| Compound | System | Theory | Remark | Uncorrected oxygen removal energy at the stoichiometric interface with respect to O2 at 0 K [eV per O removed] |
|---|---|---|---|---|
| a shorted capacitor of polar (Pca21) HfO2 (111) between Ru(0001) electrodes | 6 cation planes thick, hcp Ru strained to fit the film, abrupt single-domain model, polarization counted from cubic fluorite, with 1/2 O removed for each outermost cation at its top interface, polarized toward the top interface | PBEsol on r2SCAN+rVV10 geometries | not checked against measurements; includes any change in the interface's reconstruction | 3.56 |